| Formula | Symmetry | Theory | Result |
|---|---|---|---|
| Fr2TeO2F4 | C2/m, no. 12 | HSE06 | computed min. direct gap 4.93 eV; computed band gap including spin-orbit coupling 4.89 eV; computed minimum direct band gap with spin-orbit coupling 4.89 eV |
| BaSr2Sn3O9 | C2 | HSE06 | computed min. direct gap 3.23 eV; computed band gap including spin-orbit coupling 3.18 eV; computed minimum direct band gap with spin-orbit coupling 3.23 eV |
| Ba3As4 | Fdd2 | HSE06 | computed min. direct gap 1.01 eV; computed band gap including spin-orbit coupling 1.00 eV |
| Sr2EuMoO6 | P21/c, no. 14 | HSE06 | computed min. direct gap 0.47 eV |